Calculated properties

HSE gives F on O's site next to Sc on Zr's site in monoclinic ZrO2 (space group P21/c) (charge +1, spin 1/2, on the O site with 3 Zr at a mean 2.09 Å, about C1 symmetry, nucleus: O with 1 Sc at 2.16 Å and 2 Zr at 2.19 to 2.26 Å, with the most spin) a principal ¹⁷O hyperfine value (smallest in size) of 80.1 MHz, a principal ¹⁷O hyperfine value (middle in size) of 80.9 MHz, a principal ¹⁷O hyperfine value (largest in size) of -290 MHz and a core-polarization part of the isotropic ¹⁷O hyperfine coupling of 105 MHz.

HSE gives an Y vacancy defect complexed with a Hf dopant on an Y site in cubic yttria (charge -1, spin 1/2, on the Y site with 6 O at a mean 2.28 Å and the Y site with 6 O at a mean 2.28 Å, about C1 symmetry, nucleus: O with 4 Y at 2.26 to 2.33 Å, 2.79 Å from the atom with the most spin) (remark: this charge is never the stable one) a principal ¹⁷O hyperfine value (smallest in size) of 0.95 MHz, a principal ¹⁷O hyperfine value (middle in size) of 0.99 MHz, a principal ¹⁷O hyperfine value (largest in size) of -20.6 MHz and a core-polarization part of the isotropic ¹⁷O hyperfine coupling of 5.94 MHz.

HSE gives a Mn dopant on a Hf site in ordered Hf0.5Zr0.5O2 (space group Pc) (polar orthorhombic phase, Hf and Zr in alternate (001) planes, charge 0, spin 3/2, about C1 symmetry, nucleus: O with 1 Mn at 1.92 Å, 1 Hf at 2.23 Å and 1 Zr at 2.24 Å, 1.92 Å from the atom with the most spin) a principal ¹⁷O hyperfine value (smallest in size) of -2.54 MHz, a principal ¹⁷O hyperfine value (middle in size) of -6.14 MHz, a principal ¹⁷O hyperfine value (largest in size) of 11.4 MHz and a core-polarization part of the isotropic ¹⁷O hyperfine coupling of -0.58 MHz.

HSE gives a N dopant on an O site complexed with a N dopant on an O site in periclase (magnesium oxide) (charge -1, spin 1/2, about D2h symmetry, nucleus: O with 6 Mg at 2.10 to 2.13 Å, 3.01 Å from the atom with the most spin, mean of 2 alike) a principal ¹⁷O hyperfine value (smallest in size) of -3.25 MHz, a principal ¹⁷O hyperfine value (middle in size) of -3.27 MHz, a principal ¹⁷O hyperfine value (largest in size) of -13.4 MHz and a core-polarization part of the isotropic ¹⁷O hyperfine coupling of 2.65 MHz.